Computed values

DFT (r2SCAN) predicts that orthorhombic TiCo<sub>2</sub>CuAlGa [Pmm2, No. 25] (superlattice with a 1 + 1 repeat) has an average distance d<sub>avg</sub> from Ga to the 14 nearest atoms of 2.693 Å.